First-principles data

Compound & Case & Theory & Remark & Result \\
\hline
a-SiO$_{2}$ with a surface OH coverage of 4.1 per nm² & reaction O-H* + Y(MeCp)3 → O-Y(MeCp)2* + MeCpH (Y(MeCp)3 = tris(methylcyclopentadienyl)yttrium), lateral cell area: 1.45 nm² & optB88-vdW//r2SCAN+rVV10 & r2SCAN+rVV10 missed its lab check on barriers; one patch of a glass that a learned potential made; the slab has a lower form & reaction barrier from the adsorbed state 0.61 eV; transition-state energy relative to the separated reactants -1.13 eV \\
bare Ru(0001) & reaction C2H5S* + H2O → C2H6S + OH* at a full inhibitor layer of diethyl sulfide (bound by Et2S → C2H5S* + C2H5*; 2.5 per nm²), 1.57 nm² cell & RPBE//r2SCAN+rVV10 & r2SCAN+rVV10 missed its lab check on layers' densities and losses; the reference surface relaxed to a lower form & reaction barrier from the adsorbed state 0.97 eV; transition-state energy relative to the separated reactants 1.36 eV; ΔE$_{r}$ for forming the adsorbed products from the non-interacting reactants 1.33 eV; reaction energy to the fully separated products, referenced to the separated reactants 1.38 eV; E$_{des}$ of the gaseous product 0.05 eV \\
clean TiN(100) surface & reaction AlH3(NMe3) → AlH3* + NMe3* (AlH3(NMe3) = trihydrido(trimethylamine)aluminium), lateral cell area: 1.16 nm² & optB88-vdW//r2SCAN+rVV10 & r2SCAN+rVV10 missed its lab check on barriers; a lower path may exist; its electronic state is in doubt; the saddle may be that of another motion & reaction barrier from the adsorbed state 0.53 eV; transition-state energy relative to the separated reactants -1.41 eV \\
a-HfO$_{2}$ with 6.7 OH groups per nm² after chemisorption of Ru(DMBD)(CO)$_{3}$ as Ru(DMBD)(CO)$_{2}$* with loss of CO & reaction Ru(dmbd)(CO)2* + H2 → RuH(CO)2(dmbd·H)*, lateral cell area: 1.19 nm² & HSE06-D3(BJ)//r2SCAN+rVV10 & not checked against measurements; one patch of a glass that a learned potential made; the precursor's own reaction is doubtful & reaction barrier from the adsorbed state 1.63 eV; transition-state energy relative to the separated reactants 1.50 eV; ΔE$_{r}$ for forming the adsorbed products from the non-interacting reactants -0.61 eV \\
bare copper(111) & reaction CoCp(CO)2 → Co(CO)2* + C5H5* (CoCp(CO)2 = dicarbonyl(cyclopentadienyl)cobalt), lateral cell area: 0.88 nm² & optB88-vdW//r2SCAN+rVV10 & r2SCAN+rVV10 missed its lab check on barriers; a lower path may exist; a structure isn't fully relaxed; its electronic state is in doubt; the path was followed in a higher electronic state; the saddle may be that of another motion & reaction barrier from the adsorbed state 0.56 eV; transition-state energy relative to the separated reactants -0.39 eV \\
a-Si$_{3}$N$_{4}$ with an areal density of 4.3 per nm² for NH$_{2}$ and 4.3 per nm² for NH & reaction Ru(acac)2(CO)2 → RuC12H14O6* (in which the surface's Si-N bond parts; Ru(acac)2(CO)2 = bis(acetylacetonato)dicarbonylruthenium), lateral cell area: 2.33 nm² & HSE06-D3(BJ)//r2SCAN+rVV10 & r2SCAN+rVV10 missed its lab check on barriers; its edge-sharing tetrahedra may be unusually reactive; one patch of a glass that a learned potential made; the slab has a lower form & reaction barrier from the adsorbed state 1.39 eV; transition-state energy relative to the separated reactants 0.24 eV \\